Calculated properties

- LaLuO3 (Pnma): r²SCAN magnetic moment per atom 0.00 μB/atom